{"formula": "rhombohedral ScVC2", "sg": "R-3m, no. 166", "case": "+2.4% biaxial strain in (10-10), no Poisson relaxation", "xc": "GGA-PBE", "density of electronic states g(E) within roughly 0.2 eV on either side of the Fermi level [states/eV per atom]": 0.232, "mean Fermi speed [10⁵ m/s]": 4.065, "strain energy [meV/atom]": 18.68, "mean in-plane stress (negative in compression) [GPa]": 11.76}
{"formula": "rhombohedral BiScSTe2", "sg": "R3m, no. 160", "xc": "PBE+D3(BJ)", "minimum optical phonon frequency ω_min at the Γ point (imaginary modes negative) [1/cm]": 40.34}